DFT results

An Y-on-Hf substitution complexed with a Ta-on-Hf substitution in polar orthorhombic hafnium oxide (Pca2$_1$) (charge +1, spin 1/2, about C1 symmetry, nucleus: Y with 8 O at 2.18 to 3.04 Å, part of the defect, 2.37 Å from the atom with the most spin) was studied in DD-PBE0 on HSE06 geometries (remark: the electron may be partly the host's own), where its net spin on the atom (in its Voronoi cell) equals -0.002 electrons.

Ga on Si's site next to Si on C's site in 4H-SiC (P63mc) (4H polytype, charge 0, spin 1/2, on the hexagonal site of Si and the quasi-cubic site of C, about Cs symmetry, nucleus: Si with 3 Si at 2.15 to 2.16 Å and 1 Ga at 2.29 Å, part of the defect and with the most spin) was studied in HSE06 hybrid DFT, where its net spin on the atom (in its Voronoi cell) equals 0.354 electrons, its net s spin on the atom (in its PAW sphere) equals 0.008 electrons, its net p spin on the atom (in its PAW sphere) equals 0.175 electrons and its net d spin on the atom (in its PAW sphere) equals 0.005 electrons.